extra O atom at an interstitial site near the amorphous ZrO2/amorphous Al2O3 interface (4.3 Å inward from interface 1 in amorphous ZrO2, bonded to 1 O + 2 Zr at q = +2 and to 3 Zr at q = -2) was studied in HISS (remark: one site in one model; a metastable level in HSE06; the same calculation in HSE06 missed its lab check), where its (0/-1) charge transition level above the a-ZrO2 VBM equals 3.20 eV.